Simulation summary

formula & space group & case & functional & remark & result \\
\hline
bcc Fe & - & neutral lattice vacancy ($\mathrm{V_{Fe}}$), 32-atom cell & DFT-PBE & - & DOS within ~0.4 eV of E$_F$ 0.995 states/eV per atom; spin polarization ratio near the Fermi energy 18.54 %; total spin moment per cell 69.04 Bohr magnetons; largest atomic spin magnetic moment 2.373 Bohr magnetons \\
Sr2ZnBi2 & Ibam & La substituting for Sr, 25% La & optB88-vdW & doubtful & DOS within ~0.4 eV of E$_F$ 0.290 states/eV per atom \\
HfSn3Te8 & - & sheet & optB88-vdW & - & DOS within ~0.4 eV of E$_F$ 0.476 states/eV per atom \\
InSnO3Br & Pmmm & Bi substituting for Sn, 1 in 4 & DFT-PBE & - & DOS within ~0.4 eV of E$_F$ 0.265 states/eV per atom \\